First-principles data

r²SCAN run on Si: silicon with 2 Si and 1 Sn added, structure 14bd44 finished: energy difference ΔE with respect to the starting configuration = -2.12 eV